Simulation summary

## SrAg2Au4 (I4/mmm)
r2SCAN, with independent particles results
film's extinction coefficient k at 193 nm: 1.30
film's refractive index n at 193 nm: 1.24

## Li3VCl6 (C2, no. 5)
r2SCAN with the gap of HSE06, with independent particles results
film's extinction coefficient k at 193 nm: 0.28
film's refractive index n at 193 nm: 2.17

## Cu3NiO6 (Cmmm, no. 65)
r2SCAN, with independent particles results
film's extinction coefficient k at 193 nm: 0.82
film's refractive index n at 193 nm: 1.25

## Ti3C2S (P63/mmc)
r2SCAN+rVV10, with independent particles results
film's extinction coefficient k at 193 nm: 1.95
film's refractive index n at 193 nm: 1.91

## Sc4Mg3Al (P4/mmm, no. 123)
r2SCAN, with independent particles results
film's extinction coefficient k at 193 nm: 2.46
film's refractive index n at 193 nm: 0.90
thickness for an optical density of 3 at 193 nm: 46 nm

## Pd8Au2Ge (C2/m, no. 12)
r2SCAN, with independent particles results
film's extinction coefficient k at 193 nm: 1.53
film's refractive index n at 193 nm: 1.33

## La3Si6N11 (P4bm, no. 100)
r2SCAN with the gap of HSE06, with independent particles results
film's extinction coefficient k at 193 nm: 0.88
film's refractive index n at 193 nm: 2.63

## TcCoGe4 (I4/mcm, no. 140)
r2SCAN, with independent particles results
film's extinction coefficient k at 193 nm: 3.07
film's refractive index n at 193 nm: 1.51
thickness for an optical density of 3 at 193 nm: 35 nm

## Sr2Ti3O8 (C2/m)
r2SCAN with the gap of HSE06, with independent particles results
film's extinction coefficient k at 193 nm: 0.96
film's refractive index n at 193 nm: 2.09

## MnPd12Cu6 (R-3, no. 148)
r2SCAN, with independent particles results
film's extinction coefficient k at 193 nm: 1.54
film's refractive index n at 193 nm: 0.98

## LaRhBi2 (P4/nmm)
r2SCAN+rVV10, with independent particles results
film's extinction coefficient k at 193 nm: 1.88
film's refractive index n at 193 nm: 1.66

## telluronevskite (Bi3TeSe2)
r2SCAN+D4, with independent particles results
film's extinction coefficient k at 193 nm: 1.23
film's refractive index n at 193 nm: 0.81

## Cu3Au7 (C2/m, no. 12)
r2SCAN, with independent particles results
film's extinction coefficient k at 193 nm: 1.38
film's refractive index n at 193 nm: 1.50

## Na3HgBi (P21/m)
r2SCAN+rVV10, with independent particles results
film's extinction coefficient k at 193 nm: 1.47
film's refractive index n at 193 nm: 0.65
thickness for an optical density of 3 at 193 nm: 79 nm

## Sr2Pd3Bi5 (Cmc21, no. 36)
r2SCAN+rVV10, with independent particles results
film's extinction coefficient k at 193 nm: 1.90
film's refractive index n at 193 nm: 1.18

## CsHgTl4 (P-6m2)
r2SCAN, with independent particles results
film's extinction coefficient k at 193 nm: 1.18
film's refractive index n at 193 nm: 0.79
thickness for an optical density of 3 at 193 nm: 97 nm